Computed values

With r2SCAN+rVV10, we obtain for amorphous Zn-In-Ga-Si-O (cation ratio Zn:In:Ga:Si = 46:20:17:17) (remark: a learned potential made the glass) a harmonic specific heat at 100 K of 0.217 kJ/(kg K), a harmonic specific heat at 150 K of 0.310 kJ/(kg K), a harmonic specific heat at 200 K of 0.383 kJ/(kg K), a harmonic specific heat at 250 K of 0.437 kJ/(kg K), a harmonic specific heat at 300 K of 0.479 kJ/(kg K) and a harmonic specific heat at 400 K of 0.534 kJ/(kg K).

Calculations on amorphous SiN0.299 (2.402 g/cc) with r2SCAN+rVV10 (remark: a learned potential made the glass) yield a harmonic specific heat at 100 K of 0.255 kJ/(kg K), a harmonic specific heat at 150 K of 0.423 kJ/(kg K), a harmonic specific heat at 200 K of 0.554 kJ/(kg K), a harmonic specific heat at 250 K of 0.652 kJ/(kg K), a harmonic specific heat at 300 K of 0.724 kJ/(kg K) and a harmonic specific heat at 400 K of 0.819 kJ/(kg K).

With r2SCAN+rVV10, we obtain for amorphous Ta-Bi-Nb-O (cation ratio Ta:Bi:Nb = 50:26:24) (remark: a learned potential made the glass) a harmonic specific heat at 100 K of 0.139 kJ/(kg K), a harmonic specific heat at 150 K of 0.198 kJ/(kg K), a harmonic specific heat at 200 K of 0.243 kJ/(kg K), a harmonic specific heat at 250 K of 0.277 kJ/(kg K), a harmonic specific heat at 300 K of 0.302 kJ/(kg K) and a harmonic specific heat at 400 K of 0.335 kJ/(kg K).

With r2SCAN+rVV10, we obtain for amorphous Si31.6Y6.9O37.5N24 (remark: a learned potential made the glass) a harmonic specific heat at 500 K of 0.815 kJ/(kg K) and a harmonic specific heat at 600 K of 0.867 kJ/(kg K).

Calculations on amorphous Ti-Ta-Te-O (cation ratio Ti:Ta:Te = 51:24:25) with r2SCAN+rVV10 (remark: a learned potential made the glass) yield a harmonic specific heat at 100 K of 0.176 kJ/(kg K), a harmonic specific heat at 150 K of 0.267 kJ/(kg K), a harmonic specific heat at 200 K of 0.338 kJ/(kg K), a harmonic specific heat at 250 K of 0.392 kJ/(kg K), a harmonic specific heat at 300 K of 0.431 kJ/(kg K) and a harmonic specific heat at 400 K of 0.483 kJ/(kg K).

With r2SCAN+rVV10, we obtain for amorphous Pb-Al-Bi-Te-O (cation ratio Pb:Al:Bi:Te = 26:17:12:45) (remark: a learned potential made the glass) a harmonic specific heat at 100 K of 0.162 kJ/(kg K), a harmonic specific heat at 150 K of 0.215 kJ/(kg K), a harmonic specific heat at 200 K of 0.255 kJ/(kg K), a harmonic specific heat at 250 K of 0.285 kJ/(kg K), a harmonic specific heat at 300 K of 0.307 kJ/(kg K) and a harmonic specific heat at 400 K of 0.335 kJ/(kg K).

With r2SCAN+rVV10, we obtain for amorphous germanium-tellurium-selenium (12 at.% Ge, 38 at.% Te and 50 at.% Se) (remark: a learned potential made the glass) a harmonic specific heat at 500 K of 0.254 kJ/(kg K) and a harmonic specific heat at 600 K of 0.255 kJ/(kg K).

Calculations on amorphous Si72P28 oxide with r2SCAN+rVV10 (remark: a learned potential made the glass) yield a harmonic specific heat at 100 K of 0.264 kJ/(kg K), a harmonic specific heat at 150 K of 0.411 kJ/(kg K), a harmonic specific heat at 200 K of 0.535 kJ/(kg K), a harmonic specific heat at 250 K of 0.640 kJ/(kg K), a harmonic specific heat at 300 K of 0.730 kJ/(kg K) and a harmonic specific heat at 400 K of 0.867 kJ/(kg K).

With r2SCAN+rVV10, we obtain for amorphous (Ta0.53Nb0.47)2O5 (remark: a learned potential made the glass; the cells have voids) a harmonic specific heat at 100 K of 0.154 kJ/(kg K), a harmonic specific heat at 150 K of 0.227 kJ/(kg K), a harmonic specific heat at 200 K of 0.284 kJ/(kg K), a harmonic specific heat at 250 K of 0.327 kJ/(kg K), a harmonic specific heat at 300 K of 0.359 kJ/(kg K) and a harmonic specific heat at 400 K of 0.402 kJ/(kg K).

Calculations on amorphous Al-Si-Ca-O (cation ratio Al:Si:Ca = 57:36:7) with r2SCAN+rVV10 (remark: a learned potential made the glass) yield a harmonic specific heat at 500 K of 0.984 kJ/(kg K) and a harmonic specific heat at 600 K of 1.04 kJ/(kg K).

Calculations on amorphous Ge5Te62Se33 with r2SCAN+rVV10 (remark: a learned potential made the glass) yield a harmonic specific heat at 100 K of 0.185 kJ/(kg K), a harmonic specific heat at 150 K of 0.206 kJ/(kg K), a harmonic specific heat at 200 K of 0.215 kJ/(kg K), a harmonic specific heat at 250 K of 0.220 kJ/(kg K), a harmonic specific heat at 300 K of 0.223 kJ/(kg K) and a harmonic specific heat at 400 K of 0.225 kJ/(kg K).

Calculations on amorphous germanium-silicon-tellurium (18 at.% Ge, 12 at.% Si and 70 at.% Te) with r2SCAN+rVV10 (remark: a learned potential made the glass) yield a harmonic specific heat at 500 K of 0.232 kJ/(kg K) and a harmonic specific heat at 600 K of 0.233 kJ/(kg K).